Computed values

We ran HSE06 on YLuO3 (space group R3c) and found that its formation energy is -3.67 eV/atom.
When the (100) surface of In2PSb (space group C2) (4.4 Å film) is calculated with HSEsol (remark: doubtful: the k-mesh, or the interpolation on it, may be too coarse), the calculated band gap is 2.16 eV.
We ran r²SCAN+rVV10 on the (110) surface of Hf5Co4Pd (space group P4/mmm) (8.8 Å film) and found that its net magnetic moment is 0.25 μB/atom.
We ran SevenNet-0 (machine-learned potential) on tetragonal Ca8Y (space group #139) and found that its elastic constant C44 is 9.51 GPa, its Poisson's ratio (Hill average) is 0.320, its longitudinal speed of sound in a polycrystal is 3.865 km/s, its transverse speed of sound in a polycrystal is 1.987 km/s and its elastic Debye temperature is 192.7 K.
When N substituting for O (next to 2 Cu) in YCuO3 (space group Pbcm) (1 in 24) is calculated with HSE06, the substitution energy is 4.30 eV.
We ran SG4 on tetragonal Cu2S4SiSr (space group #121) (remark: doubtful: it includes the strain energy of another functional's geometry) and found that its formation energy is -0.85 eV/atom.
We ran rMS-RPBEl on orthorhombic Mg3STe2 (space group #44) and found that its volume is 30.6 Å³/atom.
When a (10-10)-oriented hexagonal AuCaSb surface (space group #186) (16.1 Å thick) is calculated with SG4 (remark: doubtful: it includes the strain energy of another functional's geometry), the surface energy is 0.90 J/m2.
When a (110)-oriented monoclinic KNaO2Zn surface (space group #15) (9.7 Å thick) is calculated with r²SCAN+D4, the ionization energy is 3.11 eV.
When a (110)-oriented tetragonal Co4Ga5Mn surface (space group #123) (7.9 Å thick) is calculated with PBEsol, the surface energy is 1.77 J/m2.
When copper-site gold in hexagonal BaCuSn (space group #194) (1 in every 8 substituted) is calculated with r²SCAN+rVV10, the substitution energy is -0.98 eV.
When a neutral nitrogen monovacancy (next to 2 Ta and 2 Zr) in orthorhombic N4Ta2Zr (space group #63) (vs. pure elements, 42 atoms/cell) is calculated with PET-OMAD-S (machine-learned potential), the formation energy is 3.13 eV.
We ran r²SCAN+rVV10 on a neutral manganese monovacancy (13-fold site) in hexagonal BGe2Mn6 (space group #189) (calculated in a cell of 27 atoms) and found that its density of states within about 0.4 eV of the Fermi level is 0.525 states/eV per atom, its spin polarisation near the Fermi level is -42.47 %, its net spin moment of the cell is 53.7 μB and its largest spin moment on one atom is 3.472 μB.
We ran PBEsol on hexagonal CdF6KLa (space group #174) (remark: doubtful) and found that its hole mass (harmonic mean over directions) is 6.990 m_e.
We ran PBEsol on a neutral copper monovacancy in tetragonal CuRuZn2 (space group #123) (calculated in a cell of 32 atoms) and found that its density of states within about 0.4 eV of the Fermi level is 0.429 states/eV per atom.
When molybdenum-site palladium in rhombohedral B2Mo (Pd doping level: 12.5%) is calculated with TM, the density of states within about 0.4 eV of the Fermi level is 0.366 states/eV per atom.
We ran PET-OMAD-S (machine-learned potential) on lanthanum-site barium in tetragonal LaRh2Ti2 (space group #139) (1 in every 5 substituted) and found that its substitution energy is 1.20 eV.
When a (001) film of In2ScZn (~7 Å slab cut parallel to {0001} of the hexagonal parent structure, with Ga occupying the outermost In sites) is calculated with PBEsol, the density of states within about 0.2 eV of the Fermi level is 0.616 states/eV per atom.
When the (100) surface of Ag2In3Sn2 (space group C2/m) (8.3 Å film) is calculated with HSE06 (remark: doubtful: it includes the strain energy of another functional's geometry), the surface energy is 0.38 J/m2.
When a (010)-oriented orthorhombic AlIn5 surface (space group #65) (13.2 Å thick) is calculated with BEEF-vdW (remark: doubtful: it includes the strain energy of another functional's geometry), the surface energy is 0.32 J/m2.
We ran r2SCAN on triclinic AgCdLiS2Se2Si (space group #1) and found that its formation energy is -0.78 eV/atom.
When titanium-site niobium (8-fold site) in monoclinic Cs4S14Ti3 (space group #15) (1 in every 6 substituted) is calculated with HSE06 (remark: doubtful), the calculated widest gap near the Fermi level is 1.240 eV.
We ran r2SCAN on monoclinic Al3As8GaIn6P2 (space group #5) and found that its volume is 25.5 Å³/atom.
We ran AM05 on neutral antisite silver on the gold sublattice in tetragonal Ag2AuSn (space group #123) (calculated in a cell of 32 atoms) and found that its density of states within about 0.4 eV of the Fermi level is 0.310 states/eV per atom.